DFT results

Ag$_{7}$CuRh in Imm2 | r2SCAN | E$_{f}$: 0.11 eV per atom
Cd$_{2}$RaAs$_{2}$ in P-3m1 | PET-MAD-S 1.6 (machine-learned potential) | E$_{f}$: -0.69 eV per atom